Simulation summary

HSE12s run on dhcp Pd, -0.8% strain applied along the [11-20] axis finished: calculated band-gap energy = 0.00 eV [measured: unstrained Pd (phase not stated): band gap = 0 eV (a metal, no gap)]
mBJ run on Ba2GaNbO6 (space group Fm-3m) finished: calculated band-gap energy = 4.04 eV